Calculated properties

compound; space group; method; polycrystalline shear modulus in the Voigt-Reuss-Hill approximation [GPa]; E_VRH [GPa]; VRH Poisson's ratio; polycrystalline longitudinal sound velocity [km/s]; shear sound speed (polycrystalline) [km/s]; elastic Debye temperature θD [K]
CoAu2AgSn4; P2/m; MACE-MPA-0 (machine-learned potential); 23.63; 64.08; 0.356; 3.283; 1.552; 185.8